DFT results

InGaZnO4:Hf (R3m) at a doping concentration of 4.9×10²⁰ cm⁻³ (4% of Zn replaced) (host crystal with unmixed Ga and Zn layers at its undoped r2SCAN lattice constants, regularly spaced neutral dopants, without spin-orbit effects) was studied in DFT-r2SCAN (remark: not checked against measurements), where its ratio of doped to pristine band group velocity at the Fermi level, with supercell folding corrected for equals 1, its spectral weight of the unfolded band at the Fermi surface equals 98 %, its site-projected band weight on Hf (Fermi surface) equals 0.3 % and its fraction of the band on the replaced host atom prior to doping, at the Fermi surface equals 0.3 %.

Within LAK on r²SCAN geometries, hexagonal InN (P63mc) with Sn substituting for 6.25% of the In atoms (2.0×10²¹ cm⁻³) (periodically doped with neutral impurities, r2SCAN cell parameters from before doping, excluding SOC) (remark: not checked against measurements) is found to have a ratio of doped to pristine band group velocity at the Fermi level, with supercell folding corrected for of 1, a spectral weight of the unfolded band at the Fermi surface of 96 %, a site-projected band weight on Sn (Fermi surface) of 4.2 % and a fraction of the band on the replaced host atom prior to doping, at the Fermi surface of 2.6 %.

Within LAK on r²SCAN geometries, Ge_Sn-doped Zn2SnO4 (P4122) at 6.25% Sn-site occupancy, 7.7×10²⁰ cm⁻³ (periodically doped with neutral impurities, r2SCAN cell parameters from before doping, excluding SOC) (remark: not checked against measurements) is found to have a conduction electron group velocity as a fraction of the undoped band's at the filling level for one electron per dopant atom, corrected for folding by the dopant superlattice of 1, a conduction-band unfolding weight at the nominal Fermi energy for one electron per impurity of 100 %, a germanium admixture in the conduction band at the level reached if each dopant gave one electron of 1.2 % and a contribution of the replaced host atom to the conduction band before doping, at the Fermi level for one electron per dopant of 1.4 %.

cubic SrTiO3:Y (Pm-3m) with Y_Sr on 3.7% of Sr sites, 6.2×10²⁰ cm⁻³ (periodically doped with neutral impurities, r2SCAN cell parameters from before doping, excluding SOC) was studied in TASK on r²SCAN geometries (remark: not checked against measurements; forms that distort the whole host were lower), where its ratio of doped to pristine band group velocity at the Fermi level, with supercell folding corrected for equals 0.99, its spectral weight of the unfolded band at the Fermi surface equals 100 %, its site-projected band weight on Y (Fermi surface) equals 0.2 % and its fraction of the band on the replaced host atom prior to doping, at the Fermi surface equals 0.1 %.

InN (P63mc) with S on 6.25% of the N sites (2.0×10²¹ cm⁻³) (periodic array of neutral dopants, at the undoped r2SCAN lattice, no spin-orbit coupling) was studied in LAK on r²SCAN geometries (remark: not checked against measurements), where its ratio of doped to pristine band group velocity at the Fermi level, with supercell folding corrected for equals 0.99, its spectral weight of the unfolded band at the Fermi surface equals 92 %, its site-projected band weight on S (Fermi surface) equals 1.7 % and its fraction of the band on the replaced host atom prior to doping, at the Fermi surface equals 3.7 %.

Within TASK on r²SCAN geometries, GaSb (F-43m) with Tl replacing 3.12% of the Ga atoms (5.5×10²⁰ cm⁻³) (periodically arranged neutral impurities, cell dimensions from r2SCAN+rVV10 for the undoped crystal, no spin-orbit interaction) (remark: not checked against measurements) is found to have a conduction electron group velocity as a fraction of the undoped band's at the filling level for one electron per dopant atom, corrected for folding by the dopant superlattice of 1, a conduction-band unfolding weight at the nominal Fermi energy for one electron per impurity of 97 %, a thallium admixture in the conduction band at the level reached if each dopant gave one electron of 2.9 % and a contribution of the replaced host atom to the conduction band before doping, at the Fermi level for one electron per dopant of 1.5 %.

Within LAK on r²SCAN geometries, cubic In2O3 (space group Ia-3) in which Mn replaces 3.12% of the In atoms (9.5×10²⁰ cm⁻³) (periodically repeated neutral dopants, site with 6 O neighbors and point symmetry 2, r2SCAN lattice constants of the pristine host, no SOC) (remark: not checked against measurements; another form is close in energy, and other methods may prefer it) is found to have a conduction electron group velocity as a fraction of the undoped band's at the filling level for one electron per dopant atom, corrected for folding by the dopant superlattice of 0.97, a conduction-band unfolding weight at the nominal Fermi energy for one electron per impurity of 96 %, a manganese admixture in the conduction band at the level reached if each dopant gave one electron of 2.3 % and a contribution of the replaced host atom to the conduction band before doping, at the Fermi level for one electron per dopant of 1.7 %.

Within DFT-r2SCAN, MgZnO2 (Pmc21) with Zr on 3.12% of the Mg sites (6.6×10²⁰ cm⁻³) (ordered alloy, periodic array of neutral dopants, at the undoped r2SCAN lattice, no spin-orbit coupling) (remark: not checked against measurements) is found to have a ratio of doped to pristine band group velocity at the Fermi level, with supercell folding corrected for of 1, a spectral weight of the unfolded band at the Fermi surface of 96 %, a site-projected band weight on Zr (Fermi surface) of 0.9 % and a fraction of the band on the replaced host atom prior to doping, at the Fermi surface of 0.3 %.

Within LAK on r²SCAN geometries, GaAlAs2 (P-4m2) with a substitutional Be concentration of 3.4×10²⁰/cm³ (3.12% of Ga lattice sites) (chemically ordered alloy, periodic neutral impurities, r2SCAN lattice of the undoped host, spin-orbit coupling neglected) (remark: not checked against measurements) is found to have a ratio of doped to pristine band group velocity at the Fermi level, with supercell folding corrected for of 0.99, a spectral weight of the unfolded band at the Fermi surface of 98 %, a site-projected band weight on Be (Fermi surface) of 0.6 % and a fraction of the band on the replaced host atom prior to doping, at the Fermi surface of 0.5 %.

Within LAK on r²SCAN geometries, InAs (F-43m) with Y replacing 1.56% of the In atoms (2.8×10²⁰ cm⁻³) (periodically arranged neutral impurities, cell dimensions from r2SCAN+rVV10 for the undoped crystal, no spin-orbit interaction) (remark: not checked against measurements) is found to have a conduction electron group velocity as a fraction of the undoped band's at the filling level for one electron per dopant atom, corrected for folding by the dopant superlattice of 0.98, a conduction-band unfolding weight at the nominal Fermi energy for one electron per impurity of 96 %, an yttrium admixture in the conduction band at the level reached if each dopant gave one electron of 0.7 % and a contribution of the replaced host atom to the conduction band before doping, at the Fermi level for one electron per dopant of 0.9 %.

Within LAK on r²SCAN geometries, BAs (F-43m) with Si replacing 1.56% of the As atoms (5.7×10²⁰ cm⁻³) (periodically doped with neutral impurities, r2SCAN cell parameters from before doping, excluding SOC) (remark: not checked against measurements) is found to have a ratio of doped to pristine band group velocity at the Fermi level, with supercell folding corrected for of 0.98, a spectral weight of the unfolded band at the Fermi surface of 96 %, a site-projected band weight on Si (Fermi surface) of 2.1 % and a fraction of the band on the replaced host atom prior to doping, at the Fermi surface of 0.8 %.

Within LAK on r²SCAN+rVV10 geometries, 2H-stacked MoTe2 (P63/mmc) in which technetium substitutes for 4.17% of the molybdenum atoms (impurity density 5.4×10²⁰ cm⁻³) (bulk van der Waals crystal, ordered neutral dopants, lattice fixed at undoped-host r2SCAN+rVV10 values, mm2 (C2v) site, without spin-orbit coupling) (remark: not checked against measurements; another form is close in energy, and other methods may prefer it) is found to have a conduction electron group velocity as a fraction of the undoped band's at the filling level for one electron per dopant atom, corrected for folding by the dopant superlattice of 0.92, a conduction-band unfolding weight at the nominal Fermi energy for one electron per impurity of 83 %, a technetium admixture in the conduction band at the level reached if each dopant gave one electron of 9.5 % and a contribution of the replaced host atom to the conduction band before doping, at the Fermi level for one electron per dopant of 3.1 %.